Simulation summary

Q: What does ωB97M-V//ωB97X-D3(BJ) give for the gas-phase ion-pair formation e⁻ + PEt → P⁻ + C2H5⁺ + e⁻ (remark: not checked against measurements)?
A: The thermochemical threshold energy at 0 K is 9.86 eV.